Computed values

tetragonal ZnNi2Ga [P4/mmm, tetragonal]
functional: GGA-PBEsol
C13: 163.0 GPa
C33: 199.1 GPa
C44: 107.7 GPa
ν (Hill average): 0.342
speed of sound (longitudinal, polycrystalline): 5.359 km/s
transverse wave speed c_T in a polycrystalline solid: 2.629 km/s

tetragonal CsSn4Bi3 [P4/mmm, tetragonal]
functional: HSE06
E_f: 0.00 eV atom⁻¹

monoclinic ordered SnS0.6Se0.4 [C2/m, monoclinic]
functional: PET-OMAD-S (machine-learned potential)
E_f: -0.45 eV atom⁻¹

RbMgH2F [P4/mmm]
functional: PET-MAD-S 1.6 (machine-learned potential)
lowest Γ-point phonon frequency excluding acoustic modes (imaginary reported as negative): 165.8 cm^-1